DFT results

Within HSE06+D3, N$_{8}$O$_{16}$CuP$_{7}$F$_{48}$ (space group No. 65) is found to have a net magnetic moment μ of 0.00 μB/atom.
Within r2SCAN+rVV10, ZnSeCl (space group No. 2) is found to have a net magnetic moment μ of 0.00 μB/atom.